{"formula": "CdPbSSe", "sg": "P3m1", "xc": "GLLB-SC", "hole effective mass (harmonic mean over directions) [mₑ]": 1.005}